Relaxed structures from a DFT study of these cases:
- RuO4 adsorbed on a full inhibitor layer of octylphosphonic acid (bound by OctPO3H2 → PC8H18O3* + ½ H2; 5.0 per nm²) on bare TiN(100)
- the reaction [C8H17O3P]H* + RuO4 → [C8H17O3P]RuO3(OH)* at a full inhibitor layer of octylphosphonic acid (bound by OctPO3H2 → PC8H18O3* + ½ H2; 5.0 per nm²) on bare TiN(100)
- the reaction RuO4 → RuO3* + O* at a full inhibitor layer of octylphosphonic acid (bound by OctPO3H2 → PC8H18O3* + ½ H2; 5.0 per nm²) on bare TiN(100)
- RuO4 adsorbed on a full inhibitor layer of octylphosphonic acid (bound by OctPO3H2 → PC8H18O3* + ½ H2; 5.0 per nm²), less one molecule per cell, on bare TiN(100)

They can include metastable forms and reference structures, such as a clean host or a free molecule. Learned potentials proposed many of the starting structures, and made any amorphous part.

A slab (C64H144N80O28P8RuTi80), relaxed in r2SCAN+rVV10 with the first 80 atoms held:
405
Lattice="13.3585 0 0 0 13.3585 0 0 0 32.5" pbc="T T F"
N 0 0 6
N 6.679 0 6
Ti 4.676 0.668 6
Ti 11.355 0.668 6
N 2.672 1.336 6
N 9.351 1.336 6
Ti 0.668 2.004 6
Ti 7.347 2.004 6
N 5.343 2.672 6
N 12.023 2.672 6
Ti 3.34 3.34 6
Ti 10.019 3.34 6
N 1.336 4.008 6
N 8.015 4.008 6
Ti 6.011 4.676 6
Ti 12.691 4.676 6
N 4.008 5.343 6
N 10.687 5.343 6
Ti 2.004 6.011 6
Ti 8.683 6.011 6
N 0 6.679 6
N 6.679 6.679 6
Ti 4.676 7.347 6
Ti 11.355 7.347 6
N 2.672 8.015 6
N 9.351 8.015 6
Ti 0.668 8.683 6
Ti 7.347 8.683 6
N 5.343 9.351 6
N 12.023 9.351 6
Ti 3.34 10.019 6
Ti 10.019 10.019 6
N 1.336 10.687 6
N 8.015 10.687 6
Ti 6.011 11.355 6
Ti 12.691 11.355 6
N 4.008 12.023 6
N 10.687 12.023 6
Ti 2.004 12.691 6
Ti 8.683 12.691 6
Ti 0 0 8.112
Ti 6.679 0 8.112
N 4.676 0.668 8.112
N 11.355 0.668 8.112
Ti 2.672 1.336 8.112
Ti 9.351 1.336 8.112
N 0.668 2.004 8.112
N 7.347 2.004 8.112
Ti 5.343 2.672 8.112
Ti 12.023 2.672 8.112
N 3.34 3.34 8.112
N 10.019 3.34 8.112
Ti 1.336 4.008 8.112
Ti 8.015 4.008 8.112
N 6.011 4.676 8.112
N 12.691 4.676 8.112
Ti 4.008 5.343 8.112
Ti 10.687 5.343 8.112
N 2.004 6.011 8.112
N 8.683 6.011 8.112
Ti 0 6.679 8.112
Ti 6.679 6.679 8.112
N 4.676 7.347 8.112
N 11.355 7.347 8.112
Ti 2.672 8.015 8.112
Ti 9.351 8.015 8.112
N 0.668 8.683 8.112
N 7.347 8.683 8.112
Ti 5.343 9.351 8.112
Ti 12.023 9.351 8.112
N 3.34 10.019 8.112
N 10.019 10.019 8.112
Ti 1.336 10.687 8.112
Ti 8.015 10.687 8.112
N 6.011 11.355 8.112
N 12.691 11.355 8.112
Ti 4.008 12.023 8.112
Ti 10.687 12.023 8.112
N 2.004 12.691 8.112
N 8.683 12.691 8.112
N 0 0.001 10.232
Ti 4.697 0.664 10.223
Ti 11.333 0.678 10.214
N 2.672 1.336 10.231
Ti 0.652 2.031 10.214
Ti 7.356 2.002 10.223
Ti 10.025 3.345 10.227
Ti 3.35 3.358 10.215
Ti 6.012 4.688 10.228
Ti 12.691 4.673 10.221
Ti 1.998 6.008 10.229
Ti 8.679 6.021 10.227
Ti 4.683 7.339 10.228
Ti 11.347 7.356 10.228
Ti 0.674 8.682 10.222
Ti 7.346 8.676 10.227
Ti 3.345 10.015 10.222
Ti 10.011 10.006 10.22
N 1.336 10.683 10.245
Ti 6.007 11.344 10.225
Ti 12.679 11.341 10.217
Ti 2.02 12.666 10.212
Ti 8.673 12.693 10.23
N 9.348 1.339 10.262
N 5.349 2.675 10.256
N 12.018 2.672 10.26
N 1.337 4.01 10.256
N 8.016 4.01 10.263
N 4.005 5.347 10.265
N 10.687 5.347 10.265
N 6.681 6.68 10.258
N 13.355 6.68 10.266
N 2.675 8.012 10.263
N 9.347 8.014 10.257
N 5.343 9.346 10.272
N 12.024 9.349 10.255
N 8.013 10.685 10.265
N 4.014 12.021 10.252
N 10.68 12.022 10.253
N 6.681 13.354 10.26
Ti 0.005 0.003 12.209
Ti 2.669 1.329 12.209
N 11.37 0.649 12.285
N 4.662 0.688 12.308
N 0.673 1.985 12.338
N 7.353 1.985 12.283
N 3.348 3.311 12.278
N 10.015 3.361 12.298
N 5.996 4.689 12.299
N 12.703 4.657 12.279
N 1.985 6.022 12.302
N 8.695 5.993 12.275
N 4.68 7.325 12.279
N 11.354 7.374 12.299
N 0.68 8.67 12.283
N 7.332 8.701 12.286
N 3.334 10.033 12.287
N 10.032 10.01 12.274
Ti 1.351 10.71 12.346
N 6.018 11.333 12.29
N 12.689 11.39 12.286
Ti 10.674 12.034 12.349
N 1.998 12.707 12.331
N 8.671 12.708 12.306
Ti 6.675 0.001 12.374
Ti 9.352 1.337 12.406
Ti 5.344 2.668 12.36
Ti 12.039 2.663 12.41
Ti 1.321 3.977 12.395
Ti 8.024 4.005 12.385
Ti 3.993 5.331 12.413
Ti 10.692 5.337 12.396
Ti 0.008 6.684 12.385
Ti 2.661 8.012 12.405
Ti 5.344 9.356 12.443
Ti 12.031 9.366 12.377
Ti 8.003 10.679 12.402
Ti 3.996 12.027 12.38
Ti 6.669 6.682 12.516
Ti 9.355 8.024 12.508
O 9.206 7.949 14.342
O 12.262 9.561 14.339
O 4.171 12.083 14.35
O 9.577 1.445 14.371
O 11.867 2.552 14.392
O 5.568 2.756 14.404
O 7.845 3.876 14.363
O 1.526 3.962 14.363
O 3.745 5.199 14.386
O 10.922 5.425 14.362
O 13.175 6.586 14.431
O 6.827 6.73 14.351
O 2.871 8.075 14.352
O 5.136 9.219 14.409
O 1.229 10.641 14.379
O 8.21 10.733 14.366
O 10.444 11.946 14.408
O 6.448 13.244 14.45
P 13.284 10.358 15.138
H 11.764 11.871 15.106
H 4.844 1.622 15.163
P 10.654 2.124 15.218
P 6.632 3.528 15.222
P 2.551 4.723 15.209
H 6.158 5.607 15.171
P 11.905 6.209 15.234
H 10.501 7.823 15.156
P 3.922 8.769 15.227
P 9.229 11.461 15.233
P 5.153 12.867 15.205
H 1.15 6.343 15.301
H 2.594 10.441 15.304
H 7.784 13.03 15.338
H 9.644 4.06 15.495
O 12.676 11.75 15.537
O 4.454 0.839 15.668
Ru 8.073 7.246 15.706
O 6.017 4.828 15.811
O 11.229 7.497 15.787
O 1.839 5.936 15.901
O 3.228 9.993 15.923
O 8.518 12.677 15.92
O 10.03 3.325 16.011
H 11.8 0.298 16.149
H 3.686 2.926 16.232
H 10.499 9.738 16.182
H 7.81 1.832 16.32
H 5.119 7.043 16.279
H 13.018 4.496 16.402
O 8.838 5.88 16.404
H 0.982 8.693 16.384
H 6.176 11.116 16.36
C 11.172 1.083 16.569
C 2.992 3.682 16.595
C 4.358 7.746 16.62
C 9.769 10.444 16.585
C 7.061 2.555 16.655
C 12.325 5.287 16.702
C 0.283 9.493 16.652
C 5.517 11.931 16.686
H 2.064 3.147 16.833
H 3.459 7.161 16.83
O 7.491 8.457 16.766
H 8.882 9.855 16.845
H 6.172 1.985 16.936
H 12.71 9.005 16.947
H 10.268 0.605 16.955
H 11.391 4.801 16.991
H 4.574 11.456 16.964
H 12.836 2.26 17.294
H 1.69 10.942 17.444
H 8.329 4.079 17.524
H 4.454 4.909 17.601
H 0.38 6.682 17.59
H 5.655 9.143 17.628
H 11.232 11.67 17.618
H 6.985 13.258 17.585
C 11.923 1.801 17.69
C 7.569 3.369 17.846
C 3.544 4.359 17.848
C 0.841 10.346 17.788
C 10.307 11.13 17.839
C 12.863 6.099 17.882
C 4.831 8.476 17.876
C 6.107 12.684 17.881
H 11.308 2.614 18.085
H 0.076 11.054 18.121
H 6.746 3.97 18.245
H 2.82 5.088 18.227
H 12.096 6.809 18.209
H 9.585 11.872 18.197
H 5.368 0.042 18.26
H 4.022 9.095 18.277
H 12.915 0.037 18.43
H 8.866 1.782 18.493
H 4.532 2.568 18.511
H 5.955 6.737 18.45
H 11.226 9.314 18.547
H 1.931 8.67 18.563
H 7.198 10.971 18.582
H 0.566 4.402 18.665
C 12.275 0.839 18.818
C 8.131 2.47 18.934
C 3.851 3.324 18.926
C 5.307 7.481 18.931
C 1.283 9.467 18.949
C 10.567 10.101 18.936
C 13.245 5.181 19.037
C 6.511 11.721 18.994
H 11.355 0.351 19.168
H 2.931 2.783 19.188
H 9.624 9.597 19.189
H 7.334 1.837 19.342
H 4.449 6.926 19.337
H 5.631 11.162 19.337
H 12.352 4.654 19.395
H 0.41 8.96 19.378
H 6.943 8.668 19.611
H 2.898 10.727 19.596
H 0.544 1.968 19.668
H 9.64 3.818 19.661
H 1.463 6.407 19.836
H 8.066 12.95 19.834
H 5.385 4.46 19.921
H 12.127 11.208 19.917
C 12.958 1.515 19.997
C 2.025 10.226 20.037
C 8.794 3.245 20.063
C 6.087 8.144 20.055
C 4.474 3.909 20.185
C 0.556 5.904 20.197
C 11.19 10.705 20.185
C 7.173 12.413 20.18
H 12.334 2.345 20.353
H 1.386 11.027 20.431
H 8.089 3.989 20.46
H 5.472 8.917 20.535
H 3.794 4.649 20.628
H 7.133 6.352 20.621
H 13.256 6.701 20.568
H 10.533 11.491 20.582
H 6.497 13.181 20.583
H 5.437 2.073 20.743
H 9.937 1.572 20.784
H 3.095 8.513 20.771
H 0.476 13.078 20.797
H 12.061 8.856 20.861
H 8.219 10.673 20.887
H 1.519 4.137 20.955
C 6.593 7.172 21.113
C 13.224 0.56 21.152
C 9.265 2.34 21.192
C 4.812 2.842 21.217
C 2.48 9.328 21.177
C 0.918 4.971 21.344
C 11.472 9.684 21.279
C 7.567 11.455 21.296
H 12.272 0.119 21.479
H 3.89 2.329 21.527
H 8.362 8.28 21.549
H 8.402 1.796 21.598
H 5.74 6.711 21.628
H 1.606 8.845 21.633
H 10.529 9.237 21.619
H 0.004 4.515 21.746
H 6.673 10.933 21.661
H 4.125 10.574 21.787
H 10.851 3.598 21.931
H 1.539 1.59 22.028
H 6.463 3.871 22.136
H 2.593 6.115 22.069
C 7.523 7.852 22.11
H 13.182 10.676 22.12
H 9.155 12.671 22.098
C 3.267 10.067 22.249
C 0.554 1.217 22.339
C 9.969 3.073 22.323
C 5.532 3.377 22.445
C 1.681 5.652 22.471
C 12.218 10.28 22.464
C 8.269 12.135 22.465
H 13.343 2.102 22.649
H 7.004 8.703 22.569
H 9.307 3.854 22.719
H 2.642 10.864 22.673
H 8.498 6.048 22.76
H 11.662 11.145 22.849
H 4.92 4.156 22.919
H 1.082 6.48 22.874
H 4.412 8.387 22.947
H 7.611 12.905 22.888
H 6.429 1.503 22.97
H 11.046 1.366 23.056
H 9.336 10.398 23.144
H 2.635 3.867 23.188
C 8.063 6.947 23.213
H 12.962 8.404 23.196
H 1.252 12.738 23.206
C 3.761 9.162 23.37
C 0.719 0.282 23.529
C 10.391 2.148 23.458
C 5.851 2.292 23.465
C 2.054 4.701 23.6
C 12.458 9.292 23.597
C 8.69 11.174 23.57
H 8.886 7.459 23.723
H 9.505 1.63 23.844
H 4.918 1.82 23.794
H 6.194 5.988 23.783
H 2.907 8.632 23.808
H 13.087 13.301 23.857
H 1.142 4.253 24.011
H 11.493 8.944 23.984
H 5.374 10.448 24.035
H 7.806 10.65 23.952
H 11.987 3.398 24.228
C 7.008 6.555 24.24
H 3.756 5.836 24.324
H 2.455 1.25 24.391
H 7.56 3.279 24.361
H 0.906 10.213 24.361
H 10.3 12.395 24.36
C 4.505 9.93 24.452
C 11.095 2.879 24.591
C 1.456 0.927 24.694
C 6.62 2.812 24.671
C 2.841 5.381 24.712
H 6.575 7.446 24.703
C 13.287 9.888 24.727
C 9.408 11.871 24.717
H 3.86 10.688 24.906
H 10.439 3.632 25.038
H 7.43 5.936 25.034
H 0.921 1.81 25.053
H 6.042 3.569 25.207
H 2.253 6.178 25.176
H 4.858 9.273 25.249
H 12.79 10.764 25.154
H 8.762 12.616 25.189
H 6.86 2.012 25.374
H 11.406 2.195 25.383
H 1.566 0.238 25.533
H 3.125 4.676 25.496
H 0.094 9.171 25.532
H 9.722 11.164 25.487

A slab (C64H144N80O28P8RuTi80, net moment 1 μB), relaxed in r2SCAN+rVV10 with the first 80 atoms held:
405
Lattice="13.3585 0 0 0 13.3585 0 0 0 32.5" pbc="T T F"
N 0 0 6
N 6.679 0 6
Ti 4.676 0.668 6
Ti 11.355 0.668 6
N 2.672 1.336 6
N 9.351 1.336 6
Ti 0.668 2.004 6
Ti 7.347 2.004 6
N 5.343 2.672 6
N 12.023 2.672 6
Ti 3.34 3.34 6
Ti 10.019 3.34 6
N 1.336 4.008 6
N 8.015 4.008 6
Ti 6.011 4.676 6
Ti 12.691 4.676 6
N 4.008 5.343 6
N 10.687 5.343 6
Ti 2.004 6.011 6
Ti 8.683 6.011 6
N 0 6.679 6
N 6.679 6.679 6
Ti 4.676 7.347 6
Ti 11.355 7.347 6
N 2.672 8.015 6
N 9.351 8.015 6
Ti 0.668 8.683 6
Ti 7.347 8.683 6
N 5.343 9.351 6
N 12.023 9.351 6
Ti 3.34 10.019 6
Ti 10.019 10.019 6
N 1.336 10.687 6
N 8.015 10.687 6
Ti 6.011 11.355 6
Ti 12.691 11.355 6
N 4.008 12.023 6
N 10.687 12.023 6
Ti 2.004 12.691 6
Ti 8.683 12.691 6
Ti 0 0 8.112
Ti 6.679 0 8.112
N 4.676 0.668 8.112
N 11.355 0.668 8.112
Ti 2.672 1.336 8.112
Ti 9.351 1.336 8.112
N 0.668 2.004 8.112
N 7.347 2.004 8.112
Ti 5.343 2.672 8.112
Ti 12.023 2.672 8.112
N 3.34 3.34 8.112
N 10.019 3.34 8.112
Ti 1.336 4.008 8.112
Ti 8.015 4.008 8.112
N 6.011 4.676 8.112
N 12.691 4.676 8.112
Ti 4.008 5.343 8.112
Ti 10.687 5.343 8.112
N 2.004 6.011 8.112
N 8.683 6.011 8.112
Ti 0 6.679 8.112
Ti 6.679 6.679 8.112
N 4.676 7.347 8.112
N 11.355 7.347 8.112
Ti 2.672 8.015 8.112
Ti 9.351 8.015 8.112
N 0.668 8.683 8.112
N 7.347 8.683 8.112
Ti 5.343 9.351 8.112
Ti 12.023 9.351 8.112
N 3.34 10.019 8.112
N 10.019 10.019 8.112
Ti 1.336 10.687 8.112
Ti 8.015 10.687 8.112
N 6.011 11.355 8.112
N 12.691 11.355 8.112
Ti 4.008 12.023 8.112
Ti 10.687 12.023 8.112
N 2.004 12.691 8.112
N 8.683 12.691 8.112
N -0.001 0 10.233
Ti 4.697 0.664 10.221
Ti 11.333 0.677 10.216
N 2.672 1.335 10.23
Ti 0.652 2.031 10.215
Ti 7.356 2.002 10.224
Ti 10.024 3.346 10.229
Ti 3.349 3.354 10.216
Ti 6.013 4.688 10.229
Ti 12.692 4.673 10.222
Ti 1.998 6.009 10.232
Ti 8.677 6.024 10.229
Ti 4.686 7.341 10.229
Ti 11.347 7.355 10.23
Ti 0.673 8.681 10.223
Ti 7.348 8.673 10.224
Ti 3.342 10.015 10.221
Ti 10.011 10.004 10.221
N 1.335 10.683 10.246
Ti 6.007 11.345 10.223
Ti 12.678 11.34 10.219
Ti 2.02 12.666 10.212
Ti 8.675 12.695 10.229
N 9.348 1.34 10.262
N 5.349 2.675 10.256
N 12.018 2.673 10.26
N 1.338 4.011 10.254
N 8.016 4.011 10.265
N 4.005 5.346 10.262
N 10.687 5.347 10.266
N 6.681 6.68 10.253
N 13.354 6.68 10.267
N 2.675 8.011 10.264
N 9.348 8.013 10.258
N 5.344 9.347 10.269
N 12.024 9.348 10.257
N 8.013 10.686 10.263
N 4.013 12.021 10.251
N 10.68 12.021 10.255
N 6.681 13.355 10.26
Ti 0.005 0.002 12.21
Ti 2.668 1.331 12.208
N 11.369 0.648 12.287
N 4.661 0.687 12.307
N 0.673 1.984 12.339
N 7.353 1.988 12.287
N 3.348 3.311 12.284
N 10.014 3.363 12.3
N 5.994 4.684 12.295
N 12.704 4.656 12.28
N 1.991 6.019 12.318
N 8.696 5.993 12.275
N 4.68 7.328 12.275
N 11.349 7.373 12.301
N 0.68 8.669 12.284
N 7.336 8.71 12.272
N 3.332 10.033 12.286
N 10.029 10.005 12.275
Ti 1.351 10.708 12.348
N 6.017 11.335 12.288
N 12.688 11.389 12.289
N 1.997 12.706 12.331
N 8.671 12.709 12.306
Ti 6.675 -0.001 12.374
Ti 9.351 1.34 12.406
Ti 5.344 2.663 12.357
Ti 12.041 2.663 12.411
Ti 1.325 3.979 12.385
Ti 8.017 4.009 12.389
Ti 3.989 5.326 12.373
Ti 10.694 5.336 12.399
Ti 0.014 6.68 12.386
Ti 2.664 8.011 12.406
Ti 5.343 9.363 12.433
Ti 12.03 9.363 12.379
Ti 8.001 10.679 12.397
Ti 3.994 12.028 12.379
Ti 10.673 12.036 12.351
Ti 9.353 8.024 12.546
Ti 6.664 6.683 12.559
O 6.859 6.804 14.31
O 12.263 9.553 14.342
O 9.575 1.45 14.371
O 11.867 2.555 14.393
O 5.564 2.733 14.402
O 7.812 3.907 14.376
O 1.533 3.965 14.364
O 10.933 5.421 14.361
O 13.182 6.583 14.438
O 9.213 7.94 14.367
O 2.887 8.065 14.351
O 5.141 9.239 14.399
O 1.229 10.635 14.383
O 8.2 10.73 14.36
O 10.439 11.935 14.41
O 4.166 12.083 14.35
O 3.781 5.168 14.455
O 6.444 13.241 14.453
P 13.283 10.35 15.142
H 11.761 11.859 15.111
H 4.834 1.61 15.173
P 10.654 2.125 15.218
P 6.619 3.505 15.232
P 2.535 4.71 15.237
P 11.911 6.203 15.239
H 10.493 7.808 15.178
P 3.937 8.768 15.22
P 9.221 11.45 15.23
P 5.152 12.859 15.209
H 5.148 5.056 15.293
H 1.141 6.34 15.3
H 2.591 10.425 15.308
H 7.782 13.025 15.338
H 9.645 4.074 15.536
O 12.673 11.74 15.543
O 4.455 0.829 15.687
Ru 8.069 7.169 15.718
O 11.233 7.484 15.801
O 5.897 4.735 15.874
O 1.837 5.941 15.904
O 3.229 9.978 15.925
O 8.515 12.668 15.919
O 10.034 3.318 16.022
H 11.804 0.294 16.14
H 5.215 7.089 16.247
H 10.488 9.724 16.175
H 7.882 1.839 16.305
H 3.625 2.892 16.278
H 6.177 11.101 16.35
H 13.024 4.483 16.406
O 8.843 5.779 16.362
H 0.981 8.682 16.388
C 11.172 1.074 16.563
C 7.108 2.531 16.645
C 2.938 3.661 16.631
C 4.41 7.739 16.595
C 9.751 10.422 16.578
C 12.33 5.274 16.705
C 0.282 9.483 16.655
C 5.518 11.913 16.682
H 3.537 7.111 16.792
O 7.532 8.341 16.848
H 8.867 9.825 16.827
H 10.267 0.59 16.941
H 6.234 1.934 16.917
H 1.997 3.14 16.852
H 12.707 8.996 16.947
H 11.395 4.786 16.987
H 4.575 11.436 16.957
H 12.831 2.243 17.309
H 1.695 10.919 17.461
H 8.343 4.059 17.554
H 0.385 6.657 17.611
H 11.205 11.649 17.624
H 6.992 13.223 17.597
C 11.913 1.786 17.694
H 4.379 4.9 17.663
H 5.669 9.135 17.653
C 0.836 10.332 17.797
C 10.281 11.105 17.838
C 7.581 3.342 17.853
C 3.479 4.327 17.895
C 12.86 6.082 17.892
C 4.835 8.47 17.87
C 6.106 12.655 17.885
H 11.297 2.601 18.084
H 0.074 11.046 18.122
H 6.744 3.932 18.24
H 12.094 6.798 18.209
H 4.011 9.088 18.24
H 9.555 11.845 18.194
H 5.371 0.017 18.262
H 2.741 5.036 18.285
H 12.891 0.017 18.441
H 8.859 1.744 18.516
H 4.502 2.544 18.528
H 5.933 6.73 18.483
H 11.201 9.291 18.549
H 1.907 8.647 18.58
H 7.182 10.93 18.587
H 0.53 4.37 18.69
C 12.25 0.822 18.824
C 8.128 2.441 18.949
C 5.261 7.469 18.938
C 10.537 10.075 18.935
C 3.817 3.287 18.959
C 1.256 9.446 18.96
C 6.496 11.684 18.996
C 13.218 5.161 19.053
H 11.326 0.337 19.166
H 2.909 2.733 19.236
H 9.595 9.568 19.182
H 4.383 6.911 19.293
H 5.609 11.13 19.33
H 7.323 1.818 19.357
H 12.315 4.647 19.406
H 0.373 8.94 19.37
H 0.514 1.948 19.686
H 9.654 3.77 19.671
H 6.878 8.614 19.744
H 2.874 10.68 19.651
H 5.362 4.433 19.915
H 1.435 6.386 19.855
H 12.091 11.182 19.924
H 8.049 12.904 19.851
C 12.926 1.496 20.009
C 8.793 3.22 20.074
C 5.976 8.111 20.115
C 1.983 10.191 20.068
C 4.454 3.89 20.203
C 0.531 5.878 20.216
C 11.151 10.682 20.187
C 7.152 12.369 20.189
H 12.3 2.327 20.359
H 8.1 3.983 20.451
H 1.346 10.998 20.452
H 3.781 4.642 20.635
H 13.231 6.671 20.593
H 5.346 8.896 20.555
H 10.492 11.471 20.575
H 6.476 13.138 20.588
H 6.944 6.297 20.736
H 9.894 1.535 20.834
H 5.416 2.064 20.811
H 3 8.451 20.809
H 0.437 13.059 20.814
H 12.016 8.838 20.881
H 8.194 10.629 20.909
H 1.506 4.112 20.957
C 13.183 0.541 21.165
C 9.238 2.327 21.223
C 6.358 7.106 21.192
C 2.395 9.275 21.211
C 4.804 2.855 21.264
C 11.422 9.666 21.288
C 7.535 11.41 21.309
C 0.903 4.939 21.355
H 12.23 0.101 21.488
H 8.362 1.813 21.638
H 3.886 2.363 21.613
H 5.45 6.631 21.588
H 1.5 8.807 21.642
H 10.475 9.219 21.619
H 6.638 10.887 21.667
H 13.352 4.476 21.759
H 10.855 3.559 21.936
H 8.087 8.138 21.947
H 4.06 10.467 21.874
H 1.487 1.588 22.045
H 6.496 3.882 22.101
H 2.568 6.1 22.074
H 13.114 10.679 22.14
H 9.114 12.629 22.123
C 9.958 3.07 22.338
C 7.154 7.713 22.339
C 3.177 9.98 22.309
C 0.508 1.198 22.355
C 5.55 3.448 22.45
C 1.669 5.618 22.482
C 12.154 10.27 22.479
C 8.222 12.098 22.482
H 13.285 2.073 22.674
H 9.316 3.881 22.709
H 2.566 10.789 22.732
H 6.598 8.557 22.767
H 4.974 4.286 22.863
H 1.063 6.43 22.904
H 11.584 11.127 22.862
H 7.559 12.873 22.89
H 8.004 5.857 23.003
H 4.226 8.237 22.989
H 10.992 1.36 23.125
H 6.388 1.593 23.134
H 2.664 3.84 23.161
H 12.927 8.406 23.214
H 9.272 10.361 23.186
H 1.246 12.729 23.207
C 7.475 6.712 23.44
C 3.617 9.039 23.423
C 0.69 0.256 23.537
C 10.35 2.167 23.5
C 5.838 2.442 23.556
C 2.074 4.658 23.593
C 12.402 9.284 23.611
C 8.623 11.142 23.598
H 6.538 6.31 23.844
H 9.451 1.677 23.893
H 4.89 2.033 23.927
H 2.735 8.549 23.851
H 13.065 13.247 23.858
H 1.176 4.188 24.01
H 11.441 8.917 23.989
H 7.732 10.623 23.968
H 5.283 10.244 24.108
H 11.966 3.405 24.248
H 9.26 7.69 24.183
H 3.77 5.806 24.309
H 2.396 1.262 24.415
H 7.584 3.443 24.36
H 0.822 10.243 24.396
H 10.226 12.359 24.407
C 4.4 9.747 24.519
C 11.061 2.914 24.619
C 8.308 7.311 24.564
C 1.406 0.907 24.712
C 6.627 3.046 24.709
C 2.866 5.334 24.704
C 13.208 9.892 24.752
C 9.328 11.84 24.752
H 10.418 3.691 25.04
H 7.786 8.15 25.033
H 3.789 10.513 25.004
H 0.846 1.77 25.08
H 6.078 3.873 25.166
H 2.274 6.117 25.186
H 12.687 10.751 25.182
H 8.678 12.588 25.214
H 8.527 6.577 25.342
H 4.737 9.051 25.29
H 11.354 2.245 25.431
H 1.534 0.211 25.543
H 6.834 2.311 25.489
H 3.169 4.622 25.474
H 9.628 11.133 25.529
H 0.026 9.172 25.553
